Calculated properties

When intermetallic URuGa in P-62m, #189 ([0001] axis strained uniaxially by +0.75%) is calculated with PBEsol, the V/N is 17.5 Å³/atom.